{"compound": "BaCu2SiSeS3", "space_group": "P1", "method": "DFT-r2SCAN", "ω_LO,max [cm^-1]": 533}
{"compound": "Bi3InSn2Se8", "space_group": "C2/m", "method": "r2SCAN and r2SCAN+rVV10", "ω_LO,max [cm^-1]": 198}
{"compound": "defect chalcopyrite CdGa2Te4", "space_group": "I-4", "method": "r2SCAN and r2SCAN+rVV10", "ω_LO,max [cm^-1]": 225}
{"compound": "Ba3Sc2O6", "space_group": "I4/mmm", "method": "DFT-r2SCAN", "ω_LO,max [cm^-1]": 681}
{"compound": "GaMoO3", "space_group": "C2/c", "method": "r2SCAN+U and HSE06", "ω_LO,max [cm^-1]": 806}
{"compound": "Na3SbO3", "space_group": "I-43m", "method": "DFT-r2SCAN", "ω_LO,max [cm^-1]": 663}
{"compound": "FeZr3F15", "space_group": "R-3c", "method": "r2SCAN+U and HSE06", "ω_LO,max [cm^-1]": 662}
{"compound": "CaInF5", "space_group": "C2/c", "method": "DFT-r2SCAN", "ω_LO,max [cm^-1]": 627}
{"compound": "Lu3Y13O24", "space_group": "C2", "method": "DFT-r2SCAN", "ω_LO,max [cm^-1]": 622}
{"compound": "ZnInGaTe2Se2", "space_group": "C2", "method": "r2SCAN and r2SCAN+rVV10", "ω_LO,max [cm^-1]": 250}
{"compound": "Ba2CuO2Br", "space_group": "R-3m", "method": "r2SCAN and r2SCAN+rVV10", "ω_LO,max [cm^-1]": 688}
{"compound": "InGe2NbO8", "space_group": "I-4m2", "method": "DFT-r2SCAN", "ω_LO,max [cm^-1]": 898}
{"compound": "BaB2S4", "space_group": "Cc", "method": "DFT-r2SCAN", "ω_LO,max [cm^-1]": 916}
{"compound": "Na6(PO4)2·H2O", "space_group": "C2/c", "method": "DFT-r2SCAN", "ω_LO,max [cm^-1]": 3272}
{"compound": "CuPdO2", "space_group": "Pmna", "method": "r2SCAN and HSE06", "ω_LO,max [cm^-1]": 659}
{"compound": "GaAlN2", "space_group": "I-42d", "method": "DFT-r2SCAN", "ω_LO,max [cm^-1]": 844}
{"compound": "CuGeON", "space_group": "Pmc2_1", "method": "DFT-r2SCAN", "ω_LO,max [cm^-1]": 951}
{"compound": "K2In2B2P4O16(OH)2", "space_group": "P-1", "method": "DFT-r2SCAN", "ω_LO,max [cm^-1]": 3729}
{"compound": "Mg2Cr3TiS8", "space_group": "R-3m", "method": "r2SCAN and HSE06", "ω_LO,max [cm^-1]": 415}
{"compound": "Mg3SiO4F2", "space_group": "Pnma", "method": "DFT-r2SCAN", "ω_LO,max [cm^-1]": 1057}
{"compound": "B1 YN", "method": "DFT-r2SCAN", "ω_LO,max [cm^-1]": 551}
{"compound": "BaLa2In2S7", "space_group": "Pbam", "method": "DFT-r2SCAN", "ω_LO,max [cm^-1]": 341}
{"compound": "Ba3Ho2Cu2PtO10", "space_group": "C2/m", "method": "r2SCAN and HSE06", "ω_LO,max [cm^-1]": 667}
{"compound": "GaCl2", "space_group": "Pnna", "method": "r2SCAN and r2SCAN+rVV10", "ω_LO,max [cm^-1]": 394}